r2SCAN gives LaRhZnSi2 (I-4m2) a bulk modulus of 122 GPa.

r2SCAN predicts that Zr4BN (C2/m) has a density of 6.42 g/cm³, an energy above competing phases of 80 meV/atom, a cohesive energy of 6.50 eV/atom and a states at Fermi level of 0.67 per eV per atom.

r2SCAN gives Yb2HfTa2C5 (P2/m) an energy above competing phases of 17 meV/atom and a states at Fermi level of 0.38 per eV per atom.

r2SCAN gives YZr3N4 (P6_3/mmc) a volume of 12.6 Å³ per atom.

r2SCAN gives a ScTa2C3(130) slab (Immm) a surface energy of 1.64 J/m².

r2SCAN gives BaCuGa (P6_3/mmc) a density of 5.61 g/cm³, an energy above competing phases of 113 meV/atom, a cohesive energy of 3.15 eV/atom and a states at Fermi level of 0.79 per eV per atom.

HSE06 gives LiScHf3Te4Se4 (P3m1) a calculated band gap of 0.62 eV.

HSE06 predicts that Sn3GeO8 (P2/m) has a calculated band gap of 2.87 eV.

the study of adsorption in HSE06 (starting from r2SCAN's structures) predicts that a TaGe(001) slab (P4/nmm) has an adsorption energy of H by HSE06 of 0.07 eV, an adsorption energy of Cl by HSE06 of -0.26 eV and an adsorption energy of H less that of Cl by HSE06 of 0.32 eV.

r2SCANh predicts that Pr3CBr5 (C2/m) (remark: 4f levels left out) has a calculated least direct gap of 2.98 eV and a calculated band gap with spin-orbit coupling of 2.83 eV.

r2SCAN+rVV10 predicts that BSe (R-3m) has a bulk modulus of 51 GPa.

r2SCAN gives Gd(CN2)F (Pnma) a volume of 14.0 Å³ per atom.

r2SCAN+rVV10 predicts that Fe2TiSi (Fm-3m) has an energy of formation of -0.55 eV per atom.

r2SCAN+U gives CoAs2O6 (P-31m) an energy of formation of -1.44 eV per atom.

r2SCAN+rVV10 gives AlTaO4 (I41md) a shear modulus of 130 GPa and a Young's modulus of 330 GPa.

r2SCAN, against HSE06's band edges predicts that Pb on Bi's site in Ag3BiCl6 (R-3) has a dopant acceptor level above the valence-band top of 0.93 eV and a defect's deepest level, from the nearer band edge of 0.93 eV.